Computed values

When GdO<sub>2</sub>SeY in #156 is calculated with hybrid DFT (HSE06), the calculated band gap is 3.20 eV.
We ran r²SCAN+rVV10 on PdRb<sub>2</sub>Sn<sub>2</sub>Te<sub>9</sub>Tl<sub>2</sub> in #69 and found that its calculated band gap is 0.28 eV.
When NdCrOSeS in C2/m is calculated with hybrid DFT (HSE06) (remark: 4f levels left out), the calculated band gap is 0.92 eV.
When rutile tin dioxide in #136 is calculated with DFT (r2SCAN), the calculated band gap is 1.77 eV. In experiments on SnO2 (P42/mnm), the band gap is 3.6 eV (tetragonal).